First-principles data

With rVV10, we obtain for an atomically thin sheet of SnTiSe4 (C2/m) (layer count 2) a computed band gap of 0.0 eV. With vdW-DF2, we obtain for the (100) facet of NiZnLaGe2 (I-4m2) (8.3 Å thick layer) (remark: doubtful: it includes the strain energy of another functional's geometry) a surface energy of 0.8 J m-2. With DFT (r2SCAN), we obtain for IrCs4S3O (P1) (remark: not the ground state) a K0 of 18 GPa. Calculations on the (010) facet of Nb2ScB4 (Immm) (6.7 Å thick layer) with hybrid DFT (HSE06) yield a density of electronic states g(E) within roughly 0.2 eV on either side of the Fermi level of 0.460 states/eV per atom. With HSEsol, we obtain for the (100) facet of NbEuNaKO5 (P4/nmm) (8.5 Å thick layer) an IP of 5.2 eV. Calculations on Al2Ga2N3P (Pm) with DFT (r2SCAN) yield an average volume per atom of 13 Å^3/atom. With hybrid DFT (HSE06), we obtain for Al3BNP3 (Cm) an average volume per atom of 16 Å^3/atom. With DFT (r2SCAN), we obtain for nickel tungsten oxide (NiWO4) (P21/c) an a-axis lattice constant of 5.514 Å, a cell length b of 4.679 Å, a lattice parameter c of 5.545 Å, a mass per unit volume of 7.821 g/cm³, an average nearest-neighbor distance of 1.912 Å and an interaxial angle β in the conventional cell of 114.5 °. With DD-r²SCANH, we obtain for an Y_Zr center in RuZrI6 (P31m) (substitution level 1/6) (remark: doubtful) a computed widest band gap in the vicinity of the Fermi level of 1.345 eV. Calculations on the (100) facet of AlGa2LaMg (I-4m2) (8.6 Å thick layer) with DFT (PBEsol) yield a computed band gap of 0.0 eV. With DFT (r2SCAN), we obtain for the (010) facet of magnesium difluoride (MgF2) (Pbcn) (5.6 Å thick layer) a CBM depth below vacuum of 1.8 eV. With r²SCAN+rVV10, we obtain for the (100) facet of Sn2CuPdLa (P4/nmm) (6.7 Å thick layer) a surface energy of 1.3 J m-2. Calculations on Mg4Zr4Pd7Pt (Cm) with hybrid DFT (HSE06) yield a computed band gap of 0.0 eV. Calculations on a Mo_Ta center in 1T-tantalum disulphide (substitution level 1/9) with BEEF-vdW (remark: doubtful: a reported test of magnetic order or of stability may not show what is said of it) yield a density of electronic states g(E) within roughly 0.4 eV on either side of the Fermi level of 0.363 states/eV per atom. Calculations on the (110) facet of ordered In0.5Ga0.5Bi (I-42d) (4.6 Å thick layer) with BEEF-vdW yield a computed direct band gap of 1.030 eV. Calculations on MoV2CrN4 (P3m1) with PET-OMat-S (machine-learned potential) yield an elastic tensor component C44 of 239.5 GPa, a Hill-averaged Poisson ratio of 0.223, a polycrystalline P-wave velocity of 9.638 km s⁻¹, a transverse elastic wave velocity in the polycrystal of 5.756 km s⁻¹ and an elastic Debye temperature θD of 917.4 K. Calculations on a neutral V vacancy (next to 6 C) in Ti3V3C5N (P4/mmm) (48-atom cell) with DFT (r2SCAN) (remark: doubtful) yield a density of electronic states g(E) within roughly 0.4 eV on either side of the Fermi level of 0.385 states/eV per atom, a DOS spin polarization near EF of 12.43 %, a total magnetic moment per cell of 2.166 μB and a maximum atom-resolved spin moment of 1.002 μB. Calculations on GaPd2Ba (P63/mmc) with DFT (PBEsol) yield a density of electronic states g(E) within roughly 0.2 eV on either side of the Fermi level of 0.485 states/eV per atom, a Voigt–Reuss–Hill shear modulus of 20.76 GPa, an E_Hill of 55.82 GPa, an elastic tensor component C11 of 112.5 GPa, an elastic tensor component C12 of 59.17 GPa and an elastic tensor component C13 of 32.33 GPa. Calculations on a Rh_Co center in Heusler AlCo2Ti (substitution level 1/16) with DFT (PBEsol) yield a substitution energy E_sub of -0.6 eV. Calculations on a Mg_Si center (site 3 of 3) in moissanite-6H (carborundum) (substitution level 1/24) with DFT (r2SCAN) yield a total magnetic moment per cell of 2 μB and a maximum atom-resolved spin moment of 0.362 μB. Calculations on a neutral V_Ga center (site 2 of 2) in Ga2In5As7 (R3m) (42-atom supercell, referenced to the pure elements) with DFT (r2SCAN) (remark: doubtful) yield a defect formation energy of 3.6 eV. Calculations on GeSbTe3 (R3m) with r²SCAN-L (remark: doubtful: it includes the strain energy of another functional's geometry) yield a formation energy of -0.1 eV per atom. With hybrid DFT (HSE06), we obtain for the (0001) facet of Ru3Nb (P63/mmc) (8.7 Å thick layer) a computed band gap of 0.0 eV. Experimentally, bulk Ru3Nb (phase not stated) has a band gap of 0 eV (a metal, no gap). Calculations on the (110) facet of AlRu2Si (P4/mmm) (6.2 Å thick layer) with MS-B86bl (remark: doubtful) yield a density of electronic states g(E) within roughly 0.2 eV on either side of the Fermi level of 0.612 states/eV per atom.